According to r2SCAN with a full core hole, an O atom (neighbours In at 2.06 Å (which has 6 O), In at 2.09 Å (5 O), In at 2.12 Å (6 O), In at 2.36 Å (6 O)) in In-Ga-O in the amorphous phase (In:Ga at. ratio 2:1) (quenched structure 4, no defects, broadening of 1 eV, energy axis shifted so the ZnO peak matches experiment) (remark: such values missed their lab check; a learned potential made the glass) has an O K-edge onset energy (σ = 0.25 Mb) of 531.71 eV, an intensity-weighted mean energy of the O K-edge absorption (528–548 eV) of 538.62 eV, an O K-edge XAS peak position (1st of 4 peaks) of 533.3 eV, an energy position of oxygen K-edge XANES peak 2 of 4 of 536.7 eV, an oxygen K-edge NEXAFS peak position (3rd peak out of 4) of 539.7 eV and an energy position of peak 4 of 4 in the O K-edge X-ray absorption near-edge structure of 545.5 eV.
At the r2SCAN with half a core hole level, an O atom (neighbours Ga at 1.93 Å (which has 5 O), In at 2.05 Å (5 O), In at 2.17 Å (6 O)) in In-Ga-O in the amorphous phase (In:Ga at. ratio 1:1) (quenched structure 7, no defects, broadening of 1 eV, energy axis shifted so the ZnO peak matches experiment) (remark: such values missed their lab check; a learned potential made the glass) shows an O K-edge onset energy (σ = 0.25 Mb) of 531.05 eV, an intensity-weighted mean energy of the O K-edge absorption (528–548 eV) of 538.61 eV, an O K-edge XAS peak position (1st of 4 peaks) of 533.1 eV, an energy position of oxygen K-edge XANES peak 2 of 4 of 538.4 eV, an oxygen K-edge NEXAFS peak position (3rd peak out of 4) of 540.7 eV and an energy position of peak 4 of 4 in the O K-edge X-ray absorption near-edge structure of 546.4 eV.
According to r2SCAN with a full core hole, an O atom (neighbours Ga at 1.83 Å (which has 4 O), Ga at 1.88 Å (5 O), Zn at 2.04 Å (5 O), Ga at 2.13 Å (5 O)) in Ga-Zn-O in the amorphous phase (Ga:Zn at. ratio 5:1) (quenched structure 6, no defects, broadening of 1 eV, energy axis shifted so the ZnO peak matches experiment) (remark: such values missed their lab check; a learned potential made the glass) has an O K-edge onset energy (σ = 0.25 Mb) of 533.19 eV, an intensity-weighted mean energy of the O K-edge absorption (528–548 eV) of 539.16 eV, an O K-edge XAS peak position (1st of 2 peaks) of 535.1 eV and an energy position of oxygen K-edge XANES peak 2 of 2 of 540.2 eV.
At the r2SCAN with half a core hole level, an O atom (neighbours Ga at 1.80 Å (which has 4 O), Ga at 1.85 Å (4 O), In at 2.31 Å (6 O)) in amorphous In-Ga-Zn oxide (In:Ga:Zn = 1:4:1) (defect-free, quenched sample 6, 1 eV broadening, energy scale calibrated to ZnO's measured peak) (remark: such values missed their lab check; a learned potential made the glass) shows an O K-edge onset energy (σ = 0.25 Mb) of 532.49 eV, an intensity-weighted mean energy of the O K-edge absorption (528–548 eV) of 538.95 eV, an O K-edge XAS peak position (1st of 4 peaks) of 534.4 eV, an energy position of oxygen K-edge XANES peak 2 of 4 of 535.9 eV, an oxygen K-edge NEXAFS peak position (3rd peak out of 4) of 537.9 eV and an energy position of peak 4 of 4 in the O K-edge X-ray absorption near-edge structure of 542.4 eV.
According to r2SCAN with half a core hole, an O atom (neighbours Zn at 2.16 Å (which has 4 O), In at 2.26 Å (6 O), In at 2.32 Å (6 O), In at 2.32 Å (6 O)) in amorphous In-Zn oxide (In:Zn = 2:1) (defect-free, quenched sample 6, 1 eV broadening, energy scale calibrated to ZnO's measured peak) (remark: such values missed their lab check; a learned potential made the glass) has an O K-edge onset energy (σ = 0.25 Mb) of 530.89 eV, an intensity-weighted mean energy of the O K-edge absorption (528–548 eV) of 537.81 eV, an O K-edge XAS peak position (1st of 3 peaks) of 533.3 eV, an energy position of oxygen K-edge XANES peak 2 of 3 of 537.1 eV and an oxygen K-edge NEXAFS peak position (3rd peak out of 3) of 545.1 eV.
According to LAK with a full core hole on r2SCAN geometries, the mean spectrum of 64 random O atoms in amorphous oxide with a metal composition of In:Ga:Zn = 3:2:1 (pristine, broadened by 1 eV, energies aligned to the experimental peak of ZnO) (remark: such values missed their lab check; a learned potential made the glass) has an O K-edge onset energy (σ = 0.25 Mb) of 531.80 eV, an intensity-weighted mean energy of the O K-edge absorption (528–548 eV) of 538.48 eV and an O K-edge NEXAFS peak energy (sole peak) of 534.0 eV.
At the r2SCAN with a full core hole level, an O atom (neighbours Ga at 1.83 Å (which has 4 O), In at 2.19 Å (5 O), In at 2.21 Å (6 O), In at 2.58 Å (6 O)) in amorphous In-Ga-Zn oxide (In:Ga:Zn = 2:1:1) (defect-free, quenched sample 5, 1 eV broadening, energy scale calibrated to ZnO's measured peak) (remark: such values missed their lab check; a learned potential made the glass) shows an O K-edge onset energy (σ = 0.25 Mb) of 532.09 eV, an intensity-weighted mean energy of the O K-edge absorption (528–548 eV) of 538.21 eV, an O K-edge XAS peak position (1st of 3 peaks) of 533.6 eV, an energy position of oxygen K-edge XANES peak 2 of 3 of 536.8 eV and an oxygen K-edge NEXAFS peak position (3rd peak out of 3) of 542.4 eV.
According to LAK with a full core hole on r2SCAN geometries, an O atom (neighbours Zn at 1.86 Å (which has 5 O), Ga at 1.88 Å (5 O), Zn at 1.94 Å (5 O)) in Ga-Zn-O in the amorphous phase (Ga:Zn at. ratio 1:1) (quenched structure 8, no defects, broadening of 1 eV, energy axis shifted so the ZnO peak matches experiment) (remark: such values missed their lab check; a learned potential made the glass) has an O K-edge onset energy (σ = 0.25 Mb) of 532.07 eV, an intensity-weighted mean energy of the O K-edge absorption (528–548 eV) of 538.81 eV, an O K-edge XAS peak position (1st of 2 peaks) of 534.9 eV and an energy position of oxygen K-edge XANES peak 2 of 2 of 546.5 eV.
According to r2SCAN with half a core hole, an O atom (neighbours Ga at 1.85 Å (which has 4 O), Ga at 1.87 Å (4 O), Zn at 1.89 Å (4 O); 3.71 Å from the defect) at an O vacancy (charge 0; the missing O was bonded to 2 Ga and 1 Zn; nearest metals Zn at 1.5 Å, Ga at 1.8 Å, Ga at 2.1 Å, Zn at 3.1 Å and Zn at 3.3 Å) in amorphous oxide with a metal composition of In:Ga:Zn = 1:1:2 (1 eV broadening, energies calibrated against the measured ZnO peak) (remark: such values missed their lab check; a learned potential made the glass; includes a lasting rearrangement of the glass) has an O K-edge onset energy (σ = 0.25 Mb) of 532.74 eV, an intensity-weighted mean energy of the O K-edge absorption (528–548 eV) of 539.39 eV, an O K-edge XAS peak position (1st of 3 peaks) of 537.6 eV, an energy position of oxygen K-edge XANES peak 2 of 3 of 543.2 eV and an oxygen K-edge NEXAFS peak position (3rd peak out of 3) of 544.9 eV.
At the LAK with a full core hole on r2SCAN geometries level, the mean spectrum of 8 random O atoms in amorphous oxide with a metal composition of In:Ga:Zn = 2:1:3 (quenched structure 7, no defects, broadening of 1 eV, energy axis shifted so the ZnO peak matches experiment) (remark: such values missed their lab check; a learned potential made the glass) shows an O K-edge onset energy (σ = 0.25 Mb) of 531.92 eV, an intensity-weighted mean energy of the O K-edge absorption (528–548 eV) of 538.41 eV and an O K-edge NEXAFS peak energy (sole peak) of 534.8 eV.
According to r2SCAN with a full core hole, an O atom (neighbours Ga at 1.83 Å (which has 4 O), In at 2.06 Å (5 O), In at 2.15 Å (5 O)) in In-Ga-O in the amorphous phase (In:Ga at. ratio 1:2) (quenched structure 5, no defects, broadening of 1 eV, energy axis shifted so the ZnO peak matches experiment) (remark: such values missed their lab check; a learned potential made the glass) has an O K-edge onset energy (σ = 0.25 Mb) of 532.03 eV, an intensity-weighted mean energy of the O K-edge absorption (528–548 eV) of 538.60 eV, an O K-edge XAS peak position (1st of 4 peaks) of 533.4 eV, an energy position of oxygen K-edge XANES peak 2 of 4 of 536.6 eV, an oxygen K-edge NEXAFS peak position (3rd peak out of 4) of 539.9 eV and an energy position of peak 4 of 4 in the O K-edge X-ray absorption near-edge structure of 544.5 eV.
At the r2SCAN with a full core hole level, an O atom (neighbours Zn at 1.92 Å (which has 4 O), Zn at 1.97 Å (4 O), Zn at 1.99 Å (4 O), In at 2.22 Å (6 O); 3.55 Å from the defect) at an O vacancy (charge 0; the missing O was bonded to 4 Zn; nearest metals Zn at 1.6 Å, Zn at 1.7 Å, Zn at 1.8 Å, Zn at 2.4 Å and Zn at 3.4 Å) in In-Zn-O in the amorphous phase (In:Zn at. ratio 1:2) (1 eV broadening, energies calibrated against the measured ZnO peak) (remark: such values missed their lab check; a learned potential made the glass) shows an O K-edge onset energy (σ = 0.25 Mb) of 532.10 eV, an intensity-weighted mean energy of the O K-edge absorption (528–548 eV) of 538.55 eV, an O K-edge XAS peak position (1st of 2 peaks) of 533.9 eV and an energy position of oxygen K-edge XANES peak 2 of 2 of 536.0 eV.
According to r2SCAN with half a core hole, a random O atom in In-Zn-O in the amorphous phase (In:Zn at. ratio 1:3) (no defects) (remark: such values missed their lab check; a learned potential made the glass) has a mean O K-edge absorption onset over 56 sites (cross-section threshold 0.25 Mb, 1 eV broadening, calibrated to the measured ZnO peak) of 531.67 eV, a minimum O K-edge absorption onset over 56 sites (cross-section threshold 0.25 Mb, 1 eV broadening, calibrated to the measured ZnO peak) of 530.70 eV, an O K-edge onset (σ = 0.25 Mb, 1 eV broadening, calibrated to expt. ZnO peak, max. of 56 sites) of 532.62 eV, a standard deviation (1σ) of the O K-edge absorption onset over 56 sites of 0.37 eV, an onset energy of oxygen K-shell absorption (0.25 Mb crossing, 1 eV spectral broadening, calibrated with the measured ZnO peak, average of the 13 atoms with bonds to 2 In and 2 Zn) of 531.54 eV and an onset energy of oxygen K-shell absorption (0.25 Mb crossing, 1 eV spectral broadening, calibrated with the measured ZnO peak, average of the 4 atoms with bonds to 3 In and 1 Zn) of 531.45 eV.
At the r2SCAN with half a core hole level, an O atom (neighbours Ga at 1.84 Å (which has 4 O), In at 2.09 Å (4 O), In at 2.14 Å (5 O); 2.75 Å from the defect) at an O vacancy (charge +2; the missing O was bonded to 2 In and 1 Ga; nearest metals In at 2.1 Å, In at 2.3 Å, Ga at 2.7 Å, Ga at 3.3 Å and Ga at 3.9 Å) in amorphous InGaZnO4 of low density (4.75 g/cm³) (1 eV broadening, energy scale calibrated to ZnO's measured peak) (remark: such values missed their lab check; a learned potential made the glass) shows an O K-edge onset energy (σ = 0.25 Mb) of 531.44 eV, an intensity-weighted mean energy of the O K-edge absorption (528–548 eV) of 538.67 eV, an O K-edge XAS peak position (1st of 3 peaks) of 533.5 eV, an energy position of oxygen K-edge XANES peak 2 of 3 of 537.5 eV and an oxygen K-edge NEXAFS peak position (3rd peak out of 3) of 547.1 eV.
At the r2SCAN with half a core hole level, an O atom (neighbours Ga at 1.84 Å (which has 4 O), Zn at 1.88 Å (4 O), Zn at 1.91 Å (4 O)) in Ga-Zn-O in the amorphous phase (Ga:Zn at. ratio 1:5) (quenched structure 4, no defects, broadening of 1 eV, energy axis shifted so the ZnO peak matches experiment) (remark: such values missed their lab check; a learned potential made the glass) shows an O K-edge onset energy (σ = 0.25 Mb) of 532.16 eV, an intensity-weighted mean energy of the O K-edge absorption (528–548 eV) of 539.04 eV and an O K-edge NEXAFS peak energy (sole peak) of 536.9 eV.
According to r2SCAN with half a core hole, an O atom (neighbours Zn at 1.93 Å (which has 4 O), Zn at 2.11 Å (4 O), In at 2.18 Å (5 O), In at 2.33 Å (5 O); 2.49 Å from the defect) at an O vacancy (charge +2; the missing O was bonded to 1 In and 3 Zn; nearest metals Zn at 2.2 Å, In at 2.3 Å, Zn at 2.5 Å, Zn at 2.5 Å and Zn at 3.4 Å) in amorphous oxide with a metal composition of In:Ga:Zn = 3:1:2 (1 eV broadening, energies calibrated against the measured ZnO peak) (remark: such values missed their lab check; a learned potential made the glass) has an O K-edge onset energy (σ = 0.25 Mb) of 530.98 eV, an intensity-weighted mean energy of the O K-edge absorption (528–548 eV) of 538.34 eV, an O K-edge XAS peak position (1st of 4 peaks) of 533.5 eV, an energy position of oxygen K-edge XANES peak 2 of 4 of 535.5 eV, an oxygen K-edge NEXAFS peak position (3rd peak out of 4) of 539.3 eV and an energy position of peak 4 of 4 in the O K-edge X-ray absorption near-edge structure of 545.2 eV.
According to r2SCAN with a full core hole, an O atom (neighbours Zn at 1.92 Å (which has 4 O), Ga at 1.94 Å (5 O), Zn at 1.96 Å (4 O), Zn at 2.09 Å (4 O)) in amorphous In-Ga-Zn oxide (In:Ga:Zn = 1:3:6) (defect-free, quenched sample 7, 1 eV broadening, energy scale calibrated to ZnO's measured peak) (remark: such values missed their lab check; a learned potential made the glass) has an O K-edge onset energy (σ = 0.25 Mb) of 532.14 eV, an intensity-weighted mean energy of the O K-edge absorption (528–548 eV) of 539.15 eV, an O K-edge XAS peak position (1st of 4 peaks) of 535.1 eV, an energy position of oxygen K-edge XANES peak 2 of 4 of 537.3 eV, an oxygen K-edge NEXAFS peak position (3rd peak out of 4) of 539.8 eV and an energy position of peak 4 of 4 in the O K-edge X-ray absorption near-edge structure of 543.8 eV.
According to LAK with a full core hole on r2SCAN geometries, a random O atom in In-Ga-O in the amorphous phase (In:Ga at. ratio 1:5) (no defects) (remark: such values missed their lab check; a learned potential made the glass) has a mean O K-edge absorption onset over 64 sites (cross-section threshold 0.25 Mb, 1 eV broadening, calibrated to the measured ZnO peak) of 532.55 eV, a minimum O K-edge absorption onset over 64 sites (cross-section threshold 0.25 Mb, 1 eV broadening, calibrated to the measured ZnO peak) of 530.79 eV, an O K-edge onset (σ = 0.25 Mb, 1 eV broadening, calibrated to expt. ZnO peak, max. of 64 sites) of 533.19 eV, a standard deviation (1σ) of the O K-edge absorption onset over 64 sites of 0.49 eV, a mean O K-edge NEXAFS onset of the 37 sites having 3 Ga as bonded neighbours (threshold of 0.25 Mb, spectra broadened by 1 eV and calibrated to the experimental peak of ZnO) of 532.74 eV and an onset energy of oxygen K-shell absorption (0.25 Mb crossing, 1 eV spectral broadening, calibrated with the measured ZnO peak, average of the 21 atoms with bonds to 1 In and 2 Ga) of 532.33 eV.
According to r2SCAN with half a core hole, an O atom (neighbours Ga at 1.83 Å (which has 4 O), Zn at 1.99 Å (4 O), Zn at 2.12 Å (4 O), Zn at 2.13 Å (5 O)) in Ga-Zn-O in the amorphous phase (Ga:Zn at. ratio 1:2) (quenched structure 2, no defects, broadening of 1 eV, energy axis shifted so the ZnO peak matches experiment) (remark: such values missed their lab check; a learned potential made the glass) has an O K-edge onset energy (σ = 0.25 Mb) of 532.08 eV, an intensity-weighted mean energy of the O K-edge absorption (528–548 eV) of 539.03 eV, an O K-edge XAS peak position (1st of 3 peaks) of 534.1 eV, an energy position of oxygen K-edge XANES peak 2 of 3 of 537.6 eV and an oxygen K-edge NEXAFS peak position (3rd peak out of 3) of 542.8 eV.
At the r2SCAN with a full core hole level, an O atom (neighbours In at 2.07 Å (which has 6 O), In at 2.07 Å (5 O), In at 2.11 Å (6 O)) in In-Zn-O in the amorphous phase (In:Zn at. ratio 5:1) (quenched structure 1, no defects, broadening of 1 eV, energy axis shifted so the ZnO peak matches experiment) (remark: such values missed their lab check; a learned potential made the glass) shows an O K-edge onset energy (σ = 0.25 Mb) of 531.01 eV, an intensity-weighted mean energy of the O K-edge absorption (528–548 eV) of 538.50 eV, an O K-edge XAS peak position (1st of 3 peaks) of 532.6 eV, an energy position of oxygen K-edge XANES peak 2 of 3 of 538.5 eV and an oxygen K-edge NEXAFS peak position (3rd peak out of 3) of 542.8 eV.
According to LAK with a full core hole on r2SCAN geometries, an O atom (of a hydroxyl; neighbours Ga at 2.00 Å (which has 4 O), In at 2.28 Å (5 O), Zn at 2.37 Å (5 O); H at 0.974 Å; 0.97 Å from the defect) at interstitial H (charge +1; as a hydroxyl; nearest metals Ga at 2.4 Å, Zn at 2.8 Å, In at 2.8 Å, In at 3.4 Å and In at 3.5 Å) in amorphous In-Ga-Zn oxide (In:Ga:Zn = 2:3:1) (1 eV broadening, energy scale calibrated to ZnO's measured peak) (remark: such values missed their lab check; a learned potential made the glass) has an O K-edge onset energy (σ = 0.25 Mb) of 533.59 eV, an intensity-weighted mean energy of the O K-edge absorption (528–548 eV) of 538.99 eV and an O K-edge NEXAFS peak energy (sole peak) of 535.7 eV.
According to LAK with a full core hole on r2SCAN geometries, an O atom (neighbours Ga at 1.82 Å (which has 4 O), Ga at 1.91 Å (4 O), Ga at 2.00 Å (5 O)) in amorphous Ga2O3 (a-Ga2O3) (quenched structure 5, no defects, broadening of 1 eV, energy axis shifted so the ZnO peak matches experiment) (remark: such values missed their lab check; a learned potential made the glass) has an O K-edge onset energy (σ = 0.25 Mb) of 532.27 eV, an intensity-weighted mean energy of the O K-edge absorption (528–548 eV) of 538.90 eV, an O K-edge XAS peak position (1st of 3 peaks) of 533.9 eV, an energy position of oxygen K-edge XANES peak 2 of 3 of 537.9 eV and an oxygen K-edge NEXAFS peak position (3rd peak out of 3) of 542.5 eV.
At the r2SCAN with half a core hole level, an O atom (neighbours Zn at 2.00 Å (which has 4 O), Zn at 2.03 Å (4 O), In at 2.18 Å (6 O), In at 2.40 Å (6 O)) in amorphous In-Ga-Zn oxide (In:Ga:Zn = 5:1:6) (defect-free, quenched sample 6, 1 eV broadening, energy scale calibrated to ZnO's measured peak) (remark: such values missed their lab check; a learned potential made the glass) shows an O K-edge onset energy (σ = 0.25 Mb) of 531.42 eV, an intensity-weighted mean energy of the O K-edge absorption (528–548 eV) of 538.16 eV, an O K-edge XAS peak position (1st of 3 peaks) of 533.6 eV, an energy position of oxygen K-edge XANES peak 2 of 3 of 537.1 eV and an oxygen K-edge NEXAFS peak position (3rd peak out of 3) of 544.9 eV.
According to r2SCAN with half a core hole, an O atom (neighbours Ga at 1.84 Å (which has 4 O), Ga at 1.88 Å (5 O), Zn at 2.03 Å (4 O)) in amorphous oxide with a metal composition of In:Ga:Zn = 1:2:1 (quenched structure 5, no defects, broadening of 1 eV, energy axis shifted so the ZnO peak matches experiment) (remark: such values missed their lab check; a learned potential made the glass) has an O K-edge onset energy (σ = 0.25 Mb) of 532.55 eV, an intensity-weighted mean energy of the O K-edge absorption (528–548 eV) of 538.95 eV, an O K-edge XAS peak position (1st of 2 peaks) of 536.4 eV and an energy position of oxygen K-edge XANES peak 2 of 2 of 544.7 eV.
According to LAK with a full core hole on r2SCAN geometries, an O atom (neighbours Ga at 1.82 Å (which has 4 O), Ga at 1.87 Å (5 O), Ga at 1.92 Å (4 O)) in amorphous Ga-Zn oxide (Ga:Zn = 2:1) (defect-free, quenched sample 3, 1 eV broadening, energy scale calibrated to ZnO's measured peak) (remark: such values missed their lab check; a learned potential made the glass) has an O K-edge onset energy (σ = 0.25 Mb) of 532.98 eV, an intensity-weighted mean energy of the O K-edge absorption (528–548 eV) of 539.04 eV, an O K-edge XAS peak position (1st of 2 peaks) of 534.6 eV and an energy position of oxygen K-edge XANES peak 2 of 2 of 538.1 eV.
According to LAK with a full core hole on r2SCAN geometries, an O atom (neighbours In at 2.11 Å (which has 5 O), In at 2.15 Å (6 O), In at 2.23 Å (4 O), In at 2.38 Å (6 O); 1.89 Å from the defect) at an O vacancy (charge 0; the missing O was bonded to 3 In; nearest metals In at 2.1 Å, In at 2.2 Å, In at 2.8 Å, In at 3.6 Å and In at 3.6 Å) in amorphous oxide with a metal composition of In:Ga:Zn = 10:1:1 (1 eV broadening, energies calibrated against the measured ZnO peak) (remark: such values missed their lab check; a learned potential made the glass; it may ionize in a larger cell; includes a lasting rearrangement of the glass) has an O K-edge onset energy (σ = 0.25 Mb) of 530.64 eV, an intensity-weighted mean energy of the O K-edge absorption (528–548 eV) of 538.38 eV, an O K-edge XAS peak position (1st of 2 peaks) of 533.2 eV and an energy position of oxygen K-edge XANES peak 2 of 2 of 539.0 eV.
According to LAK with a full core hole on r2SCAN geometries, an O atom (neighbours Ga at 1.86 Å (which has 4 O), In at 2.14 Å (6 O), In at 2.32 Å (6 O), In at 2.39 Å (6 O)) in In-Ga-O in the amorphous phase (In:Ga at. ratio 3:1) (quenched structure 7, no defects, broadening of 1 eV, energy axis shifted so the ZnO peak matches experiment) (remark: such values missed their lab check; a learned potential made the glass) has an O K-edge onset energy (σ = 0.25 Mb) of 532.23 eV, an intensity-weighted mean energy of the O K-edge absorption (528–548 eV) of 538.22 eV, an O K-edge XAS peak position (1st of 2 peaks) of 534.2 eV and an energy position of oxygen K-edge XANES peak 2 of 2 of 538.6 eV.
At the LAK with a full core hole on r2SCAN geometries level, an O atom (neighbours In at 2.06 Å (which has 5 O), In at 2.08 Å (5 O), In at 2.08 Å (5 O); 2.52 Å from the defect) at an O vacancy (charge +2; the missing O was bonded to 4 In; nearest metals In at 2.4 Å, In at 2.4 Å, In at 2.4 Å, In at 2.5 Å and In at 3.1 Å) in amorphous In2O3 (a-In2O3) (1 eV broadening, energies calibrated against the measured ZnO peak) (remark: such values missed their lab check; a learned potential made the glass) shows an O K-edge onset energy (σ = 0.25 Mb) of 531.17 eV, an intensity-weighted mean energy of the O K-edge absorption (528–548 eV) of 538.66 eV, an O K-edge XAS peak position (1st of 5 peaks) of 532.9 eV, an energy position of oxygen K-edge XANES peak 2 of 5 of 536.1 eV, an oxygen K-edge NEXAFS peak position (3rd peak out of 5) of 537.8 eV and an energy position of peak 4 of 5 in the O K-edge X-ray absorption near-edge structure of 540.9 eV.
At the r2SCAN with a full core hole level, an O atom (of a hydroxyl; neighbours Ga at 2.12 Å (which has 5 O), In at 2.19 Å (6 O), In at 2.29 Å (6 O); H at 0.986 Å; 0.99 Å from the defect) at interstitial H (charge +1; as a hydroxyl; nearest metals Ga at 2.7 Å, Ga at 2.7 Å, In at 2.8 Å, In at 2.8 Å and In at 3.0 Å) in amorphous In-Ga-Zn oxide (In:Ga:Zn = 4:1:1) (1 eV broadening, energy scale calibrated to ZnO's measured peak) (remark: such values missed their lab check; a learned potential made the glass) shows an O K-edge onset energy (σ = 0.25 Mb) of 533.35 eV, an intensity-weighted mean energy of the O K-edge absorption (528–548 eV) of 539.62 eV, an O K-edge XAS peak position (1st of 2 peaks) of 534.9 eV and an energy position of oxygen K-edge XANES peak 2 of 2 of 539.3 eV.
At the r2SCAN with half a core hole level, an O atom (neighbours Zn at 1.94 Å (which has 4 O), Zn at 1.95 Å (4 O), Zn at 1.97 Å (3 O), Zn at 2.01 Å (3 O); 2.65 Å from the defect) at an O vacancy (charge 0; the missing O was bonded to 4 Zn; nearest metals Zn at 1.5 Å, Zn at 1.8 Å, Zn at 2.0 Å, Zn at 2.4 Å and Zn at 3.2 Å) in In-Zn-O in the amorphous phase (In:Zn at. ratio 1:5) (1 eV broadening, energies calibrated against the measured ZnO peak) (remark: such values missed their lab check; a learned potential made the glass) shows an O K-edge onset energy (σ = 0.25 Mb) of 531.79 eV, an intensity-weighted mean energy of the O K-edge absorption (528–548 eV) of 538.61 eV and an O K-edge NEXAFS peak energy (sole peak) of 535.7 eV.
At the r2SCAN with half a core hole level, a hydroxyl's O at interstitial H (charge +1) in amorphous oxide with a metal composition of In:Ga:Zn = 1:1:4 (remark: such values missed their lab check; a learned potential made the glass; most sites include a lasting rearrangement of the glass) shows a mean O K-edge absorption onset over 23 sites (cross-section threshold 0.25 Mb, 1 eV broadening, calibrated to the measured ZnO peak) of 533.64 eV, a minimum O K-edge absorption onset over 23 sites (cross-section threshold 0.25 Mb, 1 eV broadening, calibrated to the measured ZnO peak) of 532.22 eV, an O K-edge onset (σ = 0.25 Mb, 1 eV broadening, calibrated to expt. ZnO peak, max. of 23 sites) of 534.30 eV, a standard deviation (1σ) of the O K-edge absorption onset over 23 sites of 0.51 eV, an onset energy of oxygen K-shell absorption (0.25 Mb crossing, 1 eV spectral broadening, calibrated with the measured ZnO peak, average of the 4 atoms with bonds to 1 Ga and 2 Zn) of 534.03 eV and an onset energy of oxygen K-shell absorption (0.25 Mb crossing, 1 eV spectral broadening, calibrated with the measured ZnO peak, average of the 6 atoms with bonds to 1 In and 2 Zn) of 533.46 eV.